Task: estimate the PBE result for CoNi$_{2}$Si$_{6}$ (I4/mmm, No. 139) (+1% biaxial strain in (110), no Poisson relaxation).
Answer: density of states N(E) averaged over approximately E$_{F}$ ± 0.2 eV 0.171 states/eV per atom, E$_{strained}$ − E$_{unstrained}$ 2.603 meV atom⁻¹ and half-trace of the in-plane stress tensor (compression negative) 3.153 GPa